Computed values

Zr4TiIn3(100) surface in I4/mmm, No. 139, 8.7 Å film
functional: r²SCAN
avg. NN distance rNN: 3.005 Å
film thickness measured between the outermost atomic centers: 6.796 Å
minimum distance between any two atoms: 2.900 Å